Computed values

Formula	System	Functional	Remark	Isotropic component of the ¹⁷⁷Hf hyperfine tensor [MHz]	¹⁷⁷Hf anisotropic hyperfine parameter b (A∥ = a + 2b) [MHz]
baddeleyite-type hafnia	(Al_Hf–Nb_Hf) defect complex, charge -1, spin 1/2, about C1 symmetry, nucleus: Hf with 7 O at 2.03 to 2.25 Å, 3.38 Å from the atom with the most spin	PBEsol on HSE06 geometries	hardly checked against measurements for such a metal; the isotropic part lacks core polarization	24.1	0.56